Ni3Ge4(001) surface (C2/m, no. 12), 9.3 Å thick film by PBEsol → vacuum work function 4.54 eV